First-principles data

We ran PBE+D3(BJ) on orthorhombic Sn5CdO6 (tin cadmium oxide) in Pmm2, No. 25 (ε_biax = -1% in the (001) plane) and found that its DOS within ~0.4 eV of E_F is 0.130 states/eV per atom, its energy relative to the unstrained structure is 1.872 meV per atom and its mean in-plane stress σ_∥ (positive = tensile) is -1.630 GPa.
We ran DFT-LDA on Ta5WC6 in Cmmm and found that its DOS within ~0.4 eV of E_F is 0.351 states/eV per atom.